{"compound": "BeCo2Si", "space_group": "Fm-3m", "system": "(110) surface, 9.4 Å film", "method": "MACE-MPA-0 (machine-learned potential)", "surface energy per unit area [J m⁻²]": 2.16}
{"compound": "titanium", "space_group": "P6/mmm", "system": "(0001)-oriented surface, 7.5 Å thick", "measured": "Ti (phase not stated): mean surface energy = 1.69 J/m² (at melting point)", "method": "MACE-MPA-0 (machine-learned potential)", "surface energy per unit area [J m⁻²]": 2.37}
{"compound": "Ga₂AlP₃", "space_group": "Imm2", "system": "(100)-oriented surface, 5.8 Å thick", "method": "PET-OMat-S (machine-learned potential)", "surface energy per unit area [J m⁻²]": 0.84}
{"compound": "wurtzite GaP", "space_group": "P63mc", "system": "(10-10) surface, 13.4 Å film", "measured": "GaP (F-43m): surface energy = 2 J/m² (single crystal, (111) face, indentation bend fracture)", "method": "PBE+D3(BJ)", "surface energy per unit area [J m⁻²]": 0.89}
{"compound": "tungsten diphosphide", "space_group": "Cmc2₁", "system": "(010)-oriented surface, 16.7 Å thick", "method": "r2SCAN meta-GGA", "surface energy per unit area [J m⁻²]": 1.54}
{"compound": "VWN₂", "space_group": "Imm2", "system": "(100)-oriented surface, 4.2 Å thick", "method": "DFT (PBE)", "surface energy per unit area [J m⁻²]": 2.75}
{"compound": "CoPdSi₂", "space_group": "P2₁/m", "system": "(010)-oriented surface, 9.9 Å thick", "method": "DFT (PBE)", "surface energy per unit area [J m⁻²]": 1.72}
{"compound": "MnP-type PtGe", "space_group": "Pnma", "system": "(100) surface, 8.7 Å film", "method": "DFT (PBE)", "surface energy per unit area [J m⁻²]": 1.27}